Simulation summary

With r2SCAN's bands fitted to HSE06's (with spin-orbit coupling), we obtain for Sn2Ag3Ge3P6 [I-43m] (temperature: 600, bands: hse06, carriers: holes, doping: 19) a band gap of the bands used, in HSE06 with spin-orbit coupling of 0.46 eV.
With r2SCAN's bands fitted to HSE06's (with spin-orbit coupling), we obtain for InAgSiTe4 [I-4] (temperature: 900, bands: hse06, carriers: electrons, doping: 19) a band gap of the bands used, in HSE06 with spin-orbit coupling of 1.63 eV.
With r2SCAN's bands fitted to HSE06's (with spin-orbit coupling), we obtain for Bi4Au3Lu3 [I-43d] (temperature: 300, bands: hse06, carriers: holes, doping: 19) a band gap of the bands used, in HSE06 with spin-orbit coupling of 0.41 eV.
Calculations on Sn2MgCaTe4 [P4mm] (temperature: 300, bands: hse06, carriers: holes, doping: 19) with r2SCAN's bands fitted to HSE06's (with spin-orbit coupling) yield a band gap of the bands used, in HSE06 with spin-orbit coupling of 0.27 eV.
Calculations on SnGeTe2 [R3m] (temperature: 900, bands: hse06, carriers: holes, doping: 19) with r2SCAN's bands fitted to HSE06's (with spin-orbit coupling) yield a band gap of the bands used, in HSE06 with spin-orbit coupling of 0.45 eV.
With r2SCAN's bands fitted to HSE06's (with spin-orbit coupling), we obtain for PbI2 [P63/mmc] (temperature: 600, bands: hse06, carriers: holes, doping: 19) a band gap of the bands used, in HSE06 with spin-orbit coupling of 2.01 eV.
With r2SCAN's bands fitted to HSE06's (with spin-orbit coupling), we obtain for SnGaInCdO6 [R3] (temperature: 300, bands: hse06, carriers: electrons, doping: 19) a band gap of the bands used, in HSE06 with spin-orbit coupling of 2.89 eV.
With r2SCAN's bands fitted to HSE06's (with spin-orbit coupling), we obtain for MgAg2GeTe4 [Pmn2_1] (temperature: 900, bands: hse06, carriers: holes, doping: 19) a band gap of the bands used, in HSE06 with spin-orbit coupling of 0.78 eV.
Calculations on SnAgCu2P7 [P-1] with r2SCAN's bands fitted to HSE06's (with spin-orbit coupling) yield a band gap of the bands used, in HSE06 with spin-orbit coupling of 1.09 eV.
With r2SCAN's bands fitted to HSE06's (with spin-orbit coupling), we obtain for ZnAg2SiTe4 [I-4] (temperature: 600, bands: hse06, carriers: holes, doping: 19) a band gap of the bands used, in HSE06 with spin-orbit coupling of 1.33 eV.
Calculations on Tl4Si2Te5Se [P-1] with r2SCAN's bands fitted to HSE06's (with spin-orbit coupling) yield a band gap of the bands used, in HSE06 with spin-orbit coupling of 1.11 eV.
With r2SCAN's bands fitted to HSE06's (with spin-orbit coupling), we obtain for Tl2CaS2 [R-3m] (temperature: 900, bands: hse06, carriers: holes, doping: 19) a band gap of the bands used, in HSE06 with spin-orbit coupling of 1.57 eV.
Calculations on Sn4AlNaGe [P1] (temperature: 900, bands: hse06, carriers: holes, doping: 19) with r2SCAN's bands fitted to HSE06's (with spin-orbit coupling) yield a band gap of the bands used, in HSE06 with spin-orbit coupling of 0.81 eV.
With r2SCAN's bands fitted to HSE06's (with spin-orbit coupling), we obtain for Pd2Cu2O3 [I4_1/amd] (temperature: 900, bands: hse06, carriers: electrons, doping: 19) a band gap of the bands used, in HSE06 with spin-orbit coupling of 1.34 eV.
With r2SCAN's bands fitted to HSE06's (with spin-orbit coupling), we obtain for Bi2MgSrLi5Sb [R3m] (temperature: 600, bands: hse06, carriers: electrons, doping: 19) a band gap of the bands used, in HSE06 with spin-orbit coupling of 0.61 eV.
With r2SCAN's bands fitted to HSE06's (with spin-orbit coupling), we obtain for Mo4SiO8 [F-43m] (temperature: 900, bands: hse06, carriers: electrons, doping: 19) a band gap of the bands used, in HSE06 with spin-orbit coupling of 1.69 eV.